HSE06-D3(BJ)//r²SCAN+rVV10 gives the etch step (*O)SiF3 + H(g) → *OH + SiF3(g) (H• breaking the last Si-O back bond, from the O side; once the site has reacted with 2 HF) on α-cristobalite SiO2(101) surface with a coverage of 4.9 F/nm² (1.63 nm² cell) (remark: this method missed its lab check on barriers; a lower path may exist; semilocal DFT tends to lower or remove radicals' barriers) an Ea (from the adsorbed state) of 1.63 eV, a saddle-point energy relative to the separated-reactant asymptote of 1.62 eV, an energy barrier for the back reaction from the adsorbed product complex of 1.17 eV and an overall barrier height (greatest energy of any state above any preceding one, desorption steps included) of 1.63 eV.
HSE06-D3(BJ)//r²SCAN+rVV10 predicts that the etch step (*Si)GeH(OH)2 + HF(g) → *SiH + GeHF(OH)2(g) (HF breaking the last Ge-Si back bond) on H-terminated Si(111) with one H per top-layer Si atom (1.15 nm² cell) (remark: r2SCAN+rVV10 missed its lab check on barriers) has an Ea from the adsorbed state of 2.09 eV, a saddle-point energy relative to the separated reactants of 1.58 eV and an energy barrier of the back reaction from the adsorbed products of 1.89 eV.